Calculated properties

DFT-r2SCAN gives GaRuFeMn in Cm a states at the Fermi level of 0.41 per eV per atom.
r2SCAN+rVV10 predicts that Pt3CoTe8 in C2/m has a volume of 24.4 Å³/atom.